First-principles data

gaseous HfCl3(OAc) (name: (acetato)trichlorohafnium) was studied in G0W0@ωB97X-D3(BJ)//ωB97X-D3(BJ) (remark: not checked against measurements), where its binding energy of occupied level 1 (counted from the highest, with levels of like energy grouped) equals 11.6 eV, its binding energy of occupied level 2 (counted from the highest, with levels of like energy grouped) equals 12.0 eV, its binding energy of occupied level 3 (counted from the highest, with levels of like energy grouped) equals 12.2 eV, its binding energy of occupied level 4 (counted from the highest, with levels of like energy grouped) equals 12.3 eV, its binding energy of occupied level 5 (counted from the highest, with levels of like energy grouped) equals 12.4 eV and its binding energy of occupied level 6 (counted from the highest, with levels of like energy grouped) equals 12.5 eV.

Within G0W0@ωB97X-D3(BJ)//ωB97X-D3(BJ), gaseous ZrCl2(NH2) (name: amidodichlorozirconium) (remark: not checked against measurements) is found to have a binding energy of occupied level 1 (counted from the highest, with levels of like energy grouped) of 7.3 eV, a binding energy of occupied level 2 (counted from the highest, with levels of like energy grouped) of 10.7 eV, a binding energy of occupied level 3 (counted from the highest, with levels of like energy grouped) of 11.9 eV, a binding energy of occupied level 4 (counted from the highest, with levels of like energy grouped) of 12.1 eV, a binding energy of occupied level 5 (counted from the highest, with levels of like energy grouped) of 12.5 eV and a binding energy of occupied level 6 (counted from the highest, with levels of like energy grouped) of 13.1 eV.

Within G0W0@ωB97X-D3(BJ)//ωB97X-D3(BJ), gaseous Ru(NMe2)2 (name: bis(dimethylamido)ruthenium) (remark: not checked against measurements) is found to have a binding energy of occupied level 1 (counted from the highest, with levels of like energy grouped) of 6.6 eV, a binding energy of occupied level 2 (counted from the highest, with levels of like energy grouped) of 7.0 eV, a binding energy of occupied level 3 (counted from the highest, with levels of like energy grouped) of 7.4 eV, a binding energy of occupied level 4 (counted from the highest, with levels of like energy grouped) of 7.8 eV, a binding energy of occupied level 5 (counted from the highest, with levels of like energy grouped) of 8.0 eV and a binding energy of occupied level 6 (counted from the highest, with levels of like energy grouped) of 8.4 eV.

Within G0W0@ωB97X-D3(BJ)//ωB97X-D3(BJ), gaseous PtH2 (name: platinum dihydride) (remark: not checked against measurements) is found to have a binding energy of occupied level 1 (counted from the highest, with levels of like energy grouped) of 8.8 eV, a binding energy of occupied level 2 (counted from the highest, with levels of like energy grouped) of 9.8 eV, a binding energy of occupied level 3 (counted from the highest, with levels of like energy grouped) of 10.5 eV, a binding energy of occupied level 4 (counted from the highest, with levels of like energy grouped) of 13.5 eV and a binding energy of occupied level 5 (counted from the highest, with levels of like energy grouped) of 13.5 eV.

gaseous LaCl3(OMe2) (name: trichloro(dimethyl ether)lanthanum) was studied in G0W0@ωB97X-D3(BJ)//ωB97X-D3(BJ) (remark: not checked against measurements), where its binding energy of occupied level 1 (counted from the highest, with levels of like energy grouped) equals 10.9 eV, its binding energy of occupied level 2 (counted from the highest, with levels of like energy grouped) equals 11.2 eV, its binding energy of occupied level 3 (counted from the highest, with levels of like energy grouped) equals 11.7 eV, its binding energy of occupied level 4 (counted from the highest, with levels of like energy grouped) equals 12.5 eV, its binding energy of occupied level 5 (counted from the highest, with levels of like energy grouped) equals 14.3 eV and its binding energy of occupied level 6 (counted from the highest, with levels of like energy grouped) equals 15.3 eV.

gaseous SnCl2(NMe2) (name: dichloro(dimethylamido)tin) was studied in G0W0@ωB97X-D3(BJ)//ωB97X-D3(BJ) (remark: not checked against measurements), where its binding energy of occupied level 1 (counted from the highest, with levels of like energy grouped) equals 8.9 eV, its binding energy of occupied level 2 (counted from the highest, with levels of like energy grouped) equals 10.5 eV, its binding energy of occupied level 3 (counted from the highest, with levels of like energy grouped) equals 10.8 eV, its binding energy of occupied level 4 (counted from the highest, with levels of like energy grouped) equals 10.8 eV, its binding energy of occupied level 5 (counted from the highest, with levels of like energy grouped) equals 11.2 eV and its binding energy of occupied level 6 (counted from the highest, with levels of like energy grouped) equals 11.3 eV.

Within G0W0@ωB97X-D3(BJ)//ωB97X-D3(BJ), gaseous HfCl(NMe2)2 (name: chlorobis(dimethylamido)hafnium) (remark: not checked against measurements) is found to have a binding energy of occupied level 1 (counted from the highest, with levels of like energy grouped) of 6.2 eV, a binding energy of occupied level 2 (counted from the highest, with levels of like energy grouped) of 8.6 eV, a binding energy of occupied level 3 (counted from the highest, with levels of like energy grouped) of 8.9 eV, a binding energy of occupied level 4 (counted from the highest, with levels of like energy grouped) of 10.9 eV, a binding energy of occupied level 5 (counted from the highest, with levels of like energy grouped) of 11.4 eV and a binding energy of occupied level 6 (counted from the highest, with levels of like energy grouped) of 11.5 eV.

Within G0W0@ωB97X-D3(BJ)//ωB97X-D3(BJ), gaseous SiF3(hfac) (name: trifluoro(hexafluoroacetylacetonato)silane) is found to have a binding energy of occupied level 1 (counted from the highest, with levels of like energy grouped) of 11.3 eV, a binding energy of occupied level 2 (counted from the highest, with levels of like energy grouped) of 11.9 eV, a binding energy of occupied level 3 (counted from the highest, with levels of like energy grouped) of 14.1 eV, a binding energy of occupied level 4 (counted from the highest, with levels of like energy grouped) of 15.5 eV, a binding energy of occupied level 5 (counted from the highest, with levels of like energy grouped) of 15.6 eV and a binding energy of occupied level 6 (counted from the highest, with levels of like energy grouped) of 15.9 eV.

Within G0W0@ωB97X-D3(BJ)//ωB97X-D3(BJ), gaseous ZnEtF (name: ethylfluorozinc) is found to have a binding energy of occupied level 1 (counted from the highest, with levels of like energy grouped) of 10.6 eV.

Within G0W0@ωB97X-D3(BJ)//ωB97X-D3(BJ), gaseous TiCl(NH2)3 (name: triamidochlorotitanium) (remark: not checked against measurements) is found to have a binding energy of occupied level 1 (counted from the highest, with levels of like energy grouped) of 9.9 eV, a binding energy of occupied level 2 (counted from the highest, with levels of like energy grouped) of 11.3 eV, a binding energy of occupied level 3 (counted from the highest, with levels of like energy grouped) of 12.0 eV, a binding energy of occupied level 4 (counted from the highest, with levels of like energy grouped) of 13.1 eV, a binding energy of occupied level 5 (counted from the highest, with levels of like energy grouped) of 13.5 eV and a binding energy of occupied level 6 (counted from the highest, with levels of like energy grouped) of 16.4 eV.

Within G0W0@ωB97X-D3(BJ)//ωB97X-D3(BJ), gaseous GaF3(thf) (name: trifluoro(tetrahydrofuran)gallium) is found to have a binding energy of occupied level 1 (counted from the highest, with levels of like energy grouped) of 12.1 eV.

gaseous Fe(iPr-amd) (name: (N,N'-diisopropylacetamidinato)iron) was studied in G0W0@ωB97X-D3(BJ)//ωB97X-D3(BJ) (remark: not checked against measurements; a ground state's spin is unsure), where its binding energy of occupied level 1 (counted from the highest, with levels of like energy grouped) equals 6.2 eV, its binding energy of occupied level 2 (counted from the highest, with levels of like energy grouped) equals 7.8 eV, its binding energy of occupied level 3 (counted from the highest, with levels of like energy grouped) equals 8.2 eV, its binding energy of occupied level 4 (counted from the highest, with levels of like energy grouped) equals 9.6 eV, its binding energy of occupied level 5 (counted from the highest, with levels of like energy grouped) equals 10.4 eV and its binding energy of occupied level 6 (counted from the highest, with levels of like energy grouped) equals 10.5 eV.

gaseous SnF3(OH) (name: trifluoro(hydroxo)tin) was studied in G0W0@ωB97X-D3(BJ)//ωB97X-D3(BJ), where its binding energy of occupied level 1 (counted from the highest, with levels of like energy grouped) equals 13.5 eV.

gaseous S(OH)(OtBu) (name: (tert-butoxo)(hydroxo)sulfur) was studied in G0W0@ωB97X-D3(BJ)//ωB97X-D3(BJ), where its binding energy of occupied level 1 (counted from the highest, with levels of like energy grouped) equals 8.8 eV, its binding energy of occupied level 2 (counted from the highest, with levels of like energy grouped) equals 10.9 eV, its binding energy of occupied level 3 (counted from the highest, with levels of like energy grouped) equals 11.4 eV, its binding energy of occupied level 4 (counted from the highest, with levels of like energy grouped) equals 12.6 eV, its binding energy of occupied level 5 (counted from the highest, with levels of like energy grouped) equals 13.2 eV and its binding energy of occupied level 6 (counted from the highest, with levels of like energy grouped) equals 13.3 eV.

gaseous SiH2BrI (name: bromoiodosilane) was studied in G0W0@ωB97X-D3(BJ)//ωB97X-D3(BJ), where its binding energy of occupied level 1 (counted from the highest, with levels of like energy grouped) equals 10.2 eV, its binding energy of occupied level 2 (counted from the highest, with levels of like energy grouped) equals 11.1 eV, its binding energy of occupied level 3 (counted from the highest, with levels of like energy grouped) equals 12.6 eV, its binding energy of occupied level 4 (counted from the highest, with levels of like energy grouped) equals 13.4 eV, its binding energy of occupied level 5 (counted from the highest, with levels of like energy grouped) equals 13.9 eV and its binding energy of occupied level 6 (counted from the highest, with levels of like energy grouped) equals 18.0 eV.

gaseous SiCl (name: chlorosilylidyne radical) was studied in G0W0@ωB97X-D3(BJ)//ωB97X-D3(BJ) (remark: not checked against measurements), where its binding energy of occupied level 1 (counted from the highest, with levels of like energy grouped) equals 7.5 eV, its binding energy of occupied level 2 (counted from the highest, with levels of like energy grouped) equals 11.3 eV, its binding energy of occupied level 3 (counted from the highest, with levels of like energy grouped) equals 12.0 eV, its binding energy of occupied level 4 (counted from the highest, with levels of like energy grouped) equals 12.5 eV, its binding energy of occupied level 5 (counted from the highest, with levels of like energy grouped) equals 12.8 eV and its binding energy of occupied level 6 (counted from the highest, with levels of like energy grouped) equals 16.0 eV.

Within G0W0@ωB97X-D3(BJ)//ωB97X-D3(BJ), gaseous GaCl2(Me-amd) (name: dichloro(N,N'-dimethylacetamidinato)gallium) is found to have a binding energy of occupied level 1 (counted from the highest, with levels of like energy grouped) of 8.9 eV.

Within G0W0@ωB97X-D3(BJ)//ωB97X-D3(BJ), gaseous SeH(NHMe) (name: hydrido(methylamido)selenium) is found to have a binding energy of occupied level 1 (counted from the highest, with levels of like energy grouped) of 9.1 eV, a binding energy of occupied level 2 (counted from the highest, with levels of like energy grouped) of 9.8 eV, a binding energy of occupied level 3 (counted from the highest, with levels of like energy grouped) of 12.1 eV, a binding energy of occupied level 4 (counted from the highest, with levels of like energy grouped) of 13.8 eV, a binding energy of occupied level 5 (counted from the highest, with levels of like energy grouped) of 15.0 eV and a binding energy of occupied level 6 (counted from the highest, with levels of like energy grouped) of 15.3 eV.

gaseous MoFCl2 (name: dichlorofluoromolybdenum) was studied in G0W0@ωB97X-D3(BJ)//ωB97X-D3(BJ) (remark: not checked against measurements), where its binding energy of occupied level 1 (counted from the highest, with levels of like energy grouped) equals 9.5 eV, its binding energy of occupied level 2 (counted from the highest, with levels of like energy grouped) equals 9.6 eV, its binding energy of occupied level 3 (counted from the highest, with levels of like energy grouped) equals 10.0 eV, its binding energy of occupied level 4 (counted from the highest, with levels of like energy grouped) equals 12.3 eV, its binding energy of occupied level 5 (counted from the highest, with levels of like energy grouped) equals 12.6 eV and its binding energy of occupied level 6 (counted from the highest, with levels of like energy grouped) equals 12.8 eV.

Within G0W0@ωB97X-D3(BJ)//ωB97X-D3(BJ), gaseous BCl2(NMe2) (name: dichloro(dimethylamino)borane) is found to have a binding energy of occupied level 1 (counted from the highest, with levels of like energy grouped) of 9.9 eV, a binding energy of occupied level 2 (counted from the highest, with levels of like energy grouped) of 11.2 eV, a binding energy of occupied level 3 (counted from the highest, with levels of like energy grouped) of 11.8 eV, a binding energy of occupied level 4 (counted from the highest, with levels of like energy grouped) of 12.2 eV, a binding energy of occupied level 5 (counted from the highest, with levels of like energy grouped) of 13.1 eV and a binding energy of occupied level 6 (counted from the highest, with levels of like energy grouped) of 13.7 eV.

gaseous ZrCl4(thf) (name: tetrachloro(tetrahydrofuran)zirconium) was studied in G0W0@ωB97X-D3(BJ)//ωB97X-D3(BJ) (remark: not checked against measurements), where its binding energy of occupied level 1 (counted from the highest, with levels of like energy grouped) equals 11.0 eV, its binding energy of occupied level 2 (counted from the highest, with levels of like energy grouped) equals 11.4 eV, its binding energy of occupied level 3 (counted from the highest, with levels of like energy grouped) equals 11.5 eV, its binding energy of occupied level 4 (counted from the highest, with levels of like energy grouped) equals 11.6 eV, its binding energy of occupied level 5 (counted from the highest, with levels of like energy grouped) equals 11.9 eV and its binding energy of occupied level 6 (counted from the highest, with levels of like energy grouped) equals 12.3 eV.

gaseous Nb(NtBu)Br2 (name: dibromo(tert-butylimido)niobium) was studied in G0W0@ωB97X-D3(BJ)//ωB97X-D3(BJ) (remark: not checked against measurements), where its binding energy of occupied level 1 (counted from the highest, with levels of like energy grouped) equals 8.2 eV, its binding energy of occupied level 2 (counted from the highest, with levels of like energy grouped) equals 9.7 eV, its binding energy of occupied level 3 (counted from the highest, with levels of like energy grouped) equals 10.3 eV, its binding energy of occupied level 4 (counted from the highest, with levels of like energy grouped) equals 10.4 eV, its binding energy of occupied level 5 (counted from the highest, with levels of like energy grouped) equals 10.9 eV and its binding energy of occupied level 6 (counted from the highest, with levels of like energy grouped) equals 10.9 eV.

gaseous AlHFCl (name: chlorofluorohydridoaluminium) was studied in G0W0@ωB97X-D3(BJ)//ωB97X-D3(BJ), where its binding energy of occupied level 1 (counted from the highest, with levels of like energy grouped) equals 12.4 eV.

gaseous WOBr (name: bromooxotungsten) was studied in G0W0@ωB97X-D3(BJ)//ωB97X-D3(BJ) (remark: not checked against measurements), where its binding energy of occupied level 1 (counted from the highest, with levels of like energy grouped) equals 9.0 eV, its binding energy of occupied level 2 (counted from the highest, with levels of like energy grouped) equals 9.4 eV, its binding energy of occupied level 3 (counted from the highest, with levels of like energy grouped) equals 9.7 eV, its binding energy of occupied level 4 (counted from the highest, with levels of like energy grouped) equals 11.4 eV, its binding energy of occupied level 5 (counted from the highest, with levels of like energy grouped) equals 11.4 eV and its binding energy of occupied level 6 (counted from the highest, with levels of like energy grouped) equals 11.6 eV.

gaseous Si(OEt)2 (name: diethoxosilicon) was studied in G0W0@ωB97X-D3(BJ)//ωB97X-D3(BJ), where its binding energy of occupied level 1 (counted from the highest, with levels of like energy grouped) equals 9.2 eV, its binding energy of occupied level 2 (counted from the highest, with levels of like energy grouped) equals 10.8 eV, its binding energy of occupied level 3 (counted from the highest, with levels of like energy grouped) equals 11.5 eV, its binding energy of occupied level 4 (counted from the highest, with levels of like energy grouped) equals 12.1 eV, its binding energy of occupied level 5 (counted from the highest, with levels of like energy grouped) equals 13.4 eV and its binding energy of occupied level 6 (counted from the highest, with levels of like energy grouped) equals 13.7 eV.

Within G0W0@ωB97X-D3(BJ)//ωB97X-D3(BJ), gaseous SbH2Cl (name: chlorodihydridoantimony) is found to have a binding energy of occupied level 1 (counted from the highest, with levels of like energy grouped) of 10.0 eV.

gaseous NiCl2(OMe2) (name: dichloro(dimethyl ether)nickel) was studied in G0W0@ωB97X-D3(BJ)//ωB97X-D3(BJ) (remark: not checked against measurements), where its binding energy of occupied level 1 (counted from the highest, with levels of like energy grouped) equals 10.4 eV, its binding energy of occupied level 2 (counted from the highest, with levels of like energy grouped) equals 10.7 eV, its binding energy of occupied level 3 (counted from the highest, with levels of like energy grouped) equals 10.9 eV, its binding energy of occupied level 4 (counted from the highest, with levels of like energy grouped) equals 10.9 eV, its binding energy of occupied level 5 (counted from the highest, with levels of like energy grouped) equals 10.9 eV and its binding energy of occupied level 6 (counted from the highest, with levels of like energy grouped) equals 11.3 eV.

Within G0W0@ωB97X-D3(BJ)//ωB97X-D3(BJ), gaseous As(SiMe3)Cl2 (name: dichloro(trimethylsilyl)arsine) is found to have a binding energy of occupied level 1 (counted from the highest, with levels of like energy grouped) of 9.0 eV, a binding energy of occupied level 2 (counted from the highest, with levels of like energy grouped) of 11.2 eV, a binding energy of occupied level 3 (counted from the highest, with levels of like energy grouped) of 11.5 eV, a binding energy of occupied level 4 (counted from the highest, with levels of like energy grouped) of 11.7 eV, a binding energy of occupied level 5 (counted from the highest, with levels of like energy grouped) of 12.4 eV and a binding energy of occupied level 6 (counted from the highest, with levels of like energy grouped) of 12.8 eV.

Within G0W0@ωB97X-D3(BJ)//ωB97X-D3(BJ), gaseous TiMe (name: methyltitanium) (remark: not checked against measurements) is found to have a binding energy of occupied level 1 (counted from the highest, with levels of like energy grouped) of 6.4 eV, a binding energy of occupied level 2 (counted from the highest, with levels of like energy grouped) of 7.2 eV, a binding energy of occupied level 3 (counted from the highest, with levels of like energy grouped) of 8.8 eV, a binding energy of occupied level 4 (counted from the highest, with levels of like energy grouped) of 9.1 eV, a binding energy of occupied level 5 (counted from the highest, with levels of like energy grouped) of 12.9 eV and a binding energy of occupied level 6 (counted from the highest, with levels of like energy grouped) of 20.7 eV.

gaseous InCl2(Me-amd) (name: dichloro(N,N'-dimethylacetamidinato)indium) was studied in G0W0@ωB97X-D3(BJ)//ωB97X-D3(BJ), where its binding energy of occupied level 1 (counted from the highest, with levels of like energy grouped) equals 8.8 eV.

Within G0W0@ωB97X-D3(BJ)//ωB97X-D3(BJ), gaseous Mn(EtCp)2 (name: bis(ethylcyclopentadienyl)manganese) (remark: not checked against measurements; a ground state's spin is unsure) is found to have a binding energy of occupied level 1 (counted from the highest, with levels of like energy grouped) of 6.3 eV, a binding energy of occupied level 2 (counted from the highest, with levels of like energy grouped) of 6.7 eV, a binding energy of occupied level 3 (counted from the highest, with levels of like energy grouped) of 7.1 eV, a binding energy of occupied level 4 (counted from the highest, with levels of like energy grouped) of 7.6 eV, a binding energy of occupied level 5 (counted from the highest, with levels of like energy grouped) of 8.0 eV and a binding energy of occupied level 6 (counted from the highest, with levels of like energy grouped) of 8.4 eV.

Within G0W0@ωB97X-D3(BJ)//ωB97X-D3(BJ), gaseous SnMe3(dmae) (name: (2-dimethylaminoethoxo)trimethyltin) is found to have a binding energy of occupied level 1 (counted from the highest, with levels of like energy grouped) of 8.7 eV.